bare monoclinic-phase HfO$_2$ (001) substrate, surface Hf atom (bonded to 4 O, and to 2 Cl of the adsorbate; 0.8 Å below the adsorbate-free surface's top heavy atom) beside intact adsorbed HfCl4, at a coverage of 0.95/nm²
functional: r²SCAN+rVV10
remark: the surface is metastable, as it has a lower form; partly dissociated, with a bond stretched by over 18%; a bond of the surface opens
shortest Hf–O bond length: 1.91 Å
length of the longest hafnium–oxygen bond: 2.17 Å
shortest Hf(surface)–Cl(adsorbate) bond length: 2.62 Å
maximum Hf–Cl bond distance to the adsorbate: 2.80 Å